titanium dioxide (TiO2) in #152, at the lattice parameters of SnO2 by HSEsol -> computed smallest direct gap 5.053 eV [experiment: unstrained TiO2 (anatase, I41/amd): smallest direct gap 3.5 eV]
Ba2O6PbTi in #225 by DFT (PBEsol) (remark: without LO-TO splitting) -> ω_max(Γ) 731 1/cm
hcp Fe in P63/mmc, +3% uniaxial strain along [11-20] by EAM (force field) (remark: without LO-TO splitting) -> ω_max(Γ) 248 1/cm
LiNbO6Sb2 in #99 by r²SCAN+rVV10 -> mh* (harmonic average over directions) 1.034 mₑ